Computed values

CeCdF6 (P21/m) / r2SCAN / calculated Eg^dir 2.64 eV
PbBiO(AsO4) (C2/m) / HSE06 / calculated Eg^dir 3.79 eV
B7O9Cl3 (R3) / r2SCAN / calculated Eg^dir 6.77 eV
NbOBrF2 (Cm) / HSE06 / calculated Eg^dir 3.01 eV
Tl2SeS (Fmmm) / HSE06 / calculated Eg^dir 1.27 eV
RaSrMo2O8 (P-3m1) / HSE06 / calculated Eg^dir 6.16 eV / calculated density 4.21 g/cm^3 / formation energy with respect to competing phases 41 meV atom⁻¹
Na2AgTaS4 (I-4) / r2SCAN+rVV10 / calculated Eg^dir 1.28 eV
K2LiP (P63/mmc) / HSE06 / calculated Eg^dir 1.35 eV